Computed values

With r²SCAN, we obtain for Ni₅ScGe₂ (space group Immm) a width of the hyperbolic region of 0.00 eV and an average interband ε₂ between 800 and 2500 nm of 48.
With r²SCAN, we obtain for ZnPdZr₄ (space group P4/mmm) a width of the hyperbolic region of 0.00 eV and an average interband ε₂ between 800 and 2500 nm of 38.
With r²SCAN, we obtain for CuIr₃Sr₂Sb₄ (space group P4̄m2) a width of the hyperbolic region of 0.00 eV and an average interband ε₂ between 800 and 2500 nm of 30.
Calculations on Zn₃Pd (space group Pmmn) with r²SCAN yield a width of the hyperbolic region of 0.00 eV and an average interband ε₂ between 800 and 2500 nm of 25.
With r²SCAN, we obtain for Cu₃GeSe₂S₂ (space group Fmm2) a width of the hyperbolic region of 0.07 eV and an average interband ε₂ between 800 and 2500 nm of 5.2.
Calculations on La2Ir3PtGe4 (space group P-4m2) with r²SCAN yield a width of the hyperbolic region of 0.00 eV and an average interband ε₂ between 800 and 2500 nm of 37.
With r²SCAN, we obtain for Zr₄GaC₂Bi (space group P6̄m2) a width of the hyperbolic region of 0.00 eV and an average interband ε₂ between 800 and 2500 nm of 36.
Calculations on Sc₅AuSe₄ (space group I4/m) with r²SCAN yield a width of the hyperbolic region of 0.00 eV and an average interband ε₂ between 800 and 2500 nm of 30.
Calculations on Sn₃S (space group Pmm2) with r2SCAN+rVV10 yield a width of the hyperbolic region of 0.00 eV and an average interband ε₂ between 800 and 2500 nm of 30.
With r²SCAN, we obtain for SnAlPd₂ (space group P4/mmm) a width of the hyperbolic region of 0.00 eV and an average interband ε₂ between 800 and 2500 nm of 31.
With r²SCAN, we obtain for Ga₅InSc₆ (space group Immm) a width of the hyperbolic region of 0.00 eV and an average interband ε₂ between 800 and 2500 nm of 30.
Calculations on RhTa₃Zr₂ (space group P6₃/mmc) with r²SCAN yield a width of the hyperbolic region of 0.00 eV and an average interband ε₂ between 800 and 2500 nm of 45.
With r²SCAN, we obtain for Sc7Rh2Se2 (space group Imm2) a width of the hyperbolic region of 0.00 eV and an average interband ε₂ between 800 and 2500 nm of 34.
Calculations on Nb3NiAl3Si2 (space group P-62m) with r²SCAN yield a width of the hyperbolic region of 0.00 eV and an average interband ε₂ between 800 and 2500 nm of 42.
Calculations on Ga₂Ni₂La (space group I4/mmm) with r²SCAN yield a width of the hyperbolic region of 0.00 eV and an average interband ε₂ between 800 and 2500 nm of 27.
Calculations on Ag₆LaSi₂ (space group P4/mmm) with r²SCAN yield a width of the hyperbolic region of 0.00 eV and an average interband ε₂ between 800 and 2500 nm of 32.
Calculations on SnRh₄Ca₂Ge₃ (space group P4̄m2) with r²SCAN yield a width of the hyperbolic region of 0.00 eV and an average interband ε₂ between 800 and 2500 nm of 42.
With r²SCAN, we obtain for ZnPdSc (space group P6̄2m) a width of the hyperbolic region of 0.00 eV and an average interband ε₂ between 800 and 2500 nm of 45.
Calculations on ZnRh₄Sc₅ (space group P4/mmm) with r²SCAN yield a width of the hyperbolic region of 0.00 eV and an average interband ε₂ between 800 and 2500 nm of 40.
With r²SCAN, we obtain for Pd₂Co₂Zr₇ (space group Imm2) a width of the hyperbolic region of 0.00 eV and an average interband ε₂ between 800 and 2500 nm of 46.
Calculations on BiNiSb (space group Pmn2₁) with r²SCAN yield a width of the hyperbolic region of 0.00 eV and an average interband ε₂ between 800 and 2500 nm of 37.
Calculations on Ni₂HfSc (space group Amm2) with r²SCAN yield a width of the hyperbolic region of 0.00 eV and an average interband ε₂ between 800 and 2500 nm of 40.
Calculations on CaY2 (space group P-3m1) with r²SCAN yield a width of the hyperbolic region of 0.00 eV and an average interband ε₂ between 800 and 2500 nm of 31.
Calculations on Ir₄ZrSc₃ (space group R3̄m) with r²SCAN yield a width of the hyperbolic region of 0.00 eV and an average interband ε₂ between 800 and 2500 nm of 33.
Calculations on AlRu₃Sc₂ (space group P6₃/mmc) with r²SCAN yield a width of the hyperbolic region of 0.00 eV and an average interband ε₂ between 800 and 2500 nm of 52.
Calculations on InAu₇Ge₂ (space group I4/mmm) with r²SCAN yield a width of the hyperbolic region of 0.00 eV and an average interband ε₂ between 800 and 2500 nm of 36.
Calculations on Al₃Ho (space group R3̄m) with r²SCAN yield a width of the hyperbolic region of 0.00 eV and an average interband ε₂ between 800 and 2500 nm of 41.
Calculations on La2Ir5P2 (space group P4/mmm) with r²SCAN yield a width of the hyperbolic region of 0.02 eV and an average interband ε₂ between 800 and 2500 nm of 39.
Calculations on Zn₃Au₄AgLa₂ (space group P4̄m2) with r²SCAN yield a width of the hyperbolic region of 0.00 eV and an average interband ε₂ between 800 and 2500 nm of 45.
With r²SCAN, we obtain for Sn₄PtSr (space group Cmcm) a width of the hyperbolic region of 0.00 eV and an average interband ε₂ between 800 and 2500 nm of 49.
Calculations on WNb₄Si₃ (space group I4/mcm) with r²SCAN yield a width of the hyperbolic region of 0.00 eV and an average interband ε₂ between 800 and 2500 nm of 41.
Calculations on SrMgAu2Ga (space group I-4m2) with r²SCAN yield a width of the hyperbolic region of 0.00 eV and an average interband ε₂ between 800 and 2500 nm of 39.